Simulation summary

r2SCAN+U and HSE06 predicts that Fe5Na3O9 (space group No. 15) has a strongest infrared line of 621 cm-1, a strongest infrared line's intensity of 1707 km/mol, a total infrared intensity of 11040 km/mol and a highest polar longitudinal frequency of 766 cm-1.

r²SCAN predicts that IrGaS (space group No. 31) has a strongest infrared line of 268 cm-1, a strongest infrared line's intensity of 155 km/mol, a total infrared intensity of 672 km/mol and a highest polar longitudinal frequency of 419 cm-1.

r²SCAN predicts that Ca3SeO10Te2 (space group No. 4) has a strongest infrared line of 713 cm-1, a strongest infrared line's intensity of 1238 km/mol, a total infrared intensity of 8801 km/mol and a highest polar longitudinal frequency of 903 cm-1.

r2SCAN+rVV10 and r2SCAN gives NbOI2 (space group C2) a strongest infrared line of 463 cm-1, a strongest infrared line's intensity of 4605 km/mol, a total infrared intensity of 5140 km/mol and a highest polar longitudinal frequency of 742 cm-1.

r2SCAN+rVV10 and r2SCAN gives InLaBa3S6 (space group No. 167) a strongest infrared line of 177 cm-1, a strongest infrared line's intensity of 1694 km/mol, a total infrared intensity of 4787 km/mol and a highest polar longitudinal frequency of 299 cm-1.

r²SCAN gives CaSr3F8 (space group No. 139) a strongest infrared line of 228 cm-1, a strongest infrared line's intensity of 1315 km/mol, a total infrared intensity of 2727 km/mol and a highest polar longitudinal frequency of 409 cm-1.

r2SCAN+rVV10 and PBEsol+U predicts that MnZn2Te3 (space group No. 9) has a strongest infrared line of 177 cm-1, a strongest infrared line's intensity of 168 km/mol, a total infrared intensity of 790 km/mol and a highest polar longitudinal frequency of 212 cm-1.

r2SCAN+rVV10 and r2SCAN predicts that GaMgAgSe3 (space group No. 8) has a strongest infrared line of 271 cm-1, a strongest infrared line's intensity of 267 km/mol, a total infrared intensity of 1240 km/mol and a highest polar longitudinal frequency of 333 cm-1.

r²SCAN gives wittichenite (Cu3BiS3) a strongest infrared line of 280 cm-1, a strongest infrared line's intensity of 144 km/mol, a total infrared intensity of 1120 km/mol and a highest polar longitudinal frequency of 346 cm-1.

r²SCAN predicts that double perovskite HoBa2SbO6 has a strongest infrared line of 614 cm-1, a strongest infrared line's intensity of 3024 km/mol, a total infrared intensity of 8176 km/mol and a highest polar longitudinal frequency of 712 cm-1.

r2SCAN and HSE06 predicts that BaCuO4 (space group No. 2) has a strongest infrared line of 670 cm-1, a strongest infrared line's intensity of 557 km/mol, a total infrared intensity of 1797 km/mol and a highest polar longitudinal frequency of 1157 cm-1.

r²SCAN predicts that Ga2ZnTeO6 (space group No. 15) has a strongest infrared line of 354 cm-1, a strongest infrared line's intensity of 1783 km/mol, a total infrared intensity of 7590 km/mol and a highest polar longitudinal frequency of 787 cm-1.

r2SCAN and HSE06 gives CuCaSrF6 (space group No. 163) a strongest infrared line of 339 cm-1, a strongest infrared line's intensity of 1216 km/mol, a total infrared intensity of 2068 km/mol and a highest polar longitudinal frequency of 483 cm-1.

r²SCAN predicts that cubic perovskite rubidium magnesium fluoride has a strongest infrared line of 291 cm-1, a strongest infrared line's intensity of 587 km/mol, a total infrared intensity of 1136 km/mol and a highest polar longitudinal frequency of 507 cm-1.

r²SCAN gives orthorhombic-I HfO2 (space group Pbca) a strongest infrared line of 345 cm-1, a strongest infrared line's intensity of 622 km/mol, a total infrared intensity of 3108 km/mol and a highest polar longitudinal frequency of 783 cm-1.

r2SCAN+rVV10 and r2SCAN gives Mg5SrSb4 (space group No. 164) a strongest infrared line of 225 cm-1, a strongest infrared line's intensity of 1379 km/mol, a total infrared intensity of 3686 km/mol and a highest polar longitudinal frequency of 263 cm-1.

r²SCAN gives AuCaO2 (space group No. 12) a strongest infrared line of 512 cm-1, a strongest infrared line's intensity of 657 km/mol, a total infrared intensity of 2365 km/mol and a highest polar longitudinal frequency of 651 cm-1.

r²SCAN predicts that Ti7Zr5O24 (space group No. 3) has a strongest infrared line of 391 cm-1, a strongest infrared line's intensity of 9531 km/mol, a total infrared intensity of 63898 km/mol and a highest polar longitudinal frequency of 829 cm-1.

r²SCAN predicts that GeSi3O8 (space group No. 154) has a strongest infrared line of 1001 cm-1, a strongest infrared line's intensity of 1800 km/mol, a total infrared intensity of 9289 km/mol and a highest polar longitudinal frequency of 1202 cm-1.

r2SCAN+U and HSE06 predicts that Cs2VF6 (space group Cmcm) has a strongest infrared line of 545 cm-1, a strongest infrared line's intensity of 731 km/mol, a total infrared intensity of 2589 km/mol and a highest polar longitudinal frequency of 701 cm-1.

r2SCAN+rVV10 and r2SCAN predicts that AuAsS (space group No. 29) has a strongest infrared line of 299 cm-1, a strongest infrared line's intensity of 127 km/mol, a total infrared intensity of 458 km/mol and a highest polar longitudinal frequency of 367 cm-1.

r²SCAN gives lutetium scandate (LuScO3) (space group No. 194) a strongest infrared line of 288 cm-1, a strongest infrared line's intensity of 1762 km/mol, a total infrared intensity of 4632 km/mol and a highest polar longitudinal frequency of 698 cm-1.

r2SCAN+rVV10 and r2SCAN gives HfCl4 (space group P2/c) a strongest infrared line of 266 cm-1, a strongest infrared line's intensity of 184 km/mol, a total infrared intensity of 771 km/mol and a highest polar longitudinal frequency of 399 cm-1.

r²SCAN predicts that PbBa2B6O12 (space group No. 167) has a strongest infrared line of 1251 cm-1, a strongest infrared line's intensity of 6954 km/mol, a total infrared intensity of 18074 km/mol and a highest polar longitudinal frequency of 1504 cm-1.

r²SCAN predicts that BaSn(PO4)2 (space group C2/m) has a strongest infrared line of 965 cm-1, a strongest infrared line's intensity of 2356 km/mol, a total infrared intensity of 8480 km/mol and a highest polar longitudinal frequency of 1202 cm-1.

r2SCAN+U and HSE06 predicts that perovskite erbium manganite has a strongest infrared line of 375 cm-1, a strongest infrared line's intensity of 639 km/mol, a total infrared intensity of 4060 km/mol and a highest polar longitudinal frequency of 709 cm-1.

r2SCAN+U and PBEsol+U predicts that MoFe2Sr3O9 (space group No. 12) has a strongest infrared line of 158 cm-1, a strongest infrared line's intensity of 2069 km/mol, a total infrared intensity of 21180 km/mol and a highest polar longitudinal frequency of 804 cm-1.

r2SCAN+rVV10 and r2SCAN gives AuLiI4 (space group No. 14) a strongest infrared line of 228 cm-1, a strongest infrared line's intensity of 254 km/mol, a total infrared intensity of 895 km/mol and a highest polar longitudinal frequency of 249 cm-1.

r2SCAN+rVV10 and r2SCAN gives PtAg2F6 (space group No. 148) a strongest infrared line of 566 cm-1, a strongest infrared line's intensity of 676 km/mol, a total infrared intensity of 1253 km/mol and a highest polar longitudinal frequency of 604 cm-1.

r²SCAN gives Ba2B10O17 (space group No. 2) a strongest infrared line of 1375 cm-1, a strongest infrared line's intensity of 2916 km/mol, a total infrared intensity of 27597 km/mol and a highest polar longitudinal frequency of 1493 cm-1.

r2SCAN+rVV10 and r2SCAN predicts that GaSiTe3 (space group No. 162) has a strongest infrared line of 362 cm-1, a strongest infrared line's intensity of 403 km/mol, a total infrared intensity of 1232 km/mol and a highest polar longitudinal frequency of 368 cm-1.

r²SCAN gives MgTiN2 (space group Pnma) a strongest infrared line of 118 cm-1, a strongest infrared line's intensity of 2474 km/mol, a total infrared intensity of 7562 km/mol and a highest polar longitudinal frequency of 825 cm-1.